clean amorphous InGaZnO4 surface, C atom (bonded to 3 H and N; one of 2 alike) of intact adsorbed SiH3(NMe2), θ = 0.86 nm⁻² by HSE06 ΔSCF on r2SCAN+rVV10 geometries (remark: not checked against measurements; one small patch, and a learned potential made the glass; at best metastable, as a reacted form is lower) => core-level C 1s binding-energy shift (relative to C bonded to 3 H and N in gaseous SiH3(NMe2)) -0.33 eV
amorphous multicomponent oxide with In, Ga and Zn cations in a mole ratio of 1:3:6, O vacancy (charge +1; the missing O was bonded to 1 Ga and 2 Zn; nearest metals Zn at 1.8 Å, Ga at 1.8 Å, Ga at 2.8 Å, Zn at 2.9 Å and Zn at 3.4 Å) by HSE06 on r2SCAN geometries (remark: not checked against measurements; a learned potential made the glass; it may ionize in a larger cell; this form is never the stable one in HSE06) => second-moment width √M_2 of the full In, Ga and H ESR hyperfine envelope 36.6 mT, standard deviation of the full EPR spectrum due to In, Ga and H hyperfine splittings excluding the largest-contributing nucleus 12.3 mT, normalized participation ratio of the spin density (~150-atom cell) 0.057
Cr3Si-type HgZr3, r2SCAN-optimized geometry by r2SCAN with spin–orbit coupling => areal ballistic conductance for transport normal to the (001) plane 0.437 ×10¹⁵ S/m², areal ballistic conductance for transport normal to the (110) plane 0.449 ×10¹⁵ S/m², areal ballistic conductance for transport normal to the (111) plane 0.454 ×10¹⁵ S/m²
Mo((CH3)3CNH)((CH3)3CN)(NH3) adsorbed on Mo/N-terminated β-Mo2N(001) by rev-vdW-DF2 (remark: this method missed its lab check; the program warned about an electronic state) => energy of formation from Mo(s), CH4(g), NH3(g) and H2(g) 2.42 eV